{"compound": "rutile TiO2", "space_group": "P42/mnm", "system": "interstitial H, charge 0, spin 1/2, about C1 symmetry, nucleus: Ti with 6 O at 1.90 to 2.01 Å, 3.56 Å from the atom with the most spin", "method": "HSE06", "remark": "hardly checked against measurements for such a metal; much of the isotropic part may be the PAW potential's error; the orbital term is left out, and may be large", "isotropic ⁴⁷Ti hyperfine coupling a [MHz]": -3.34}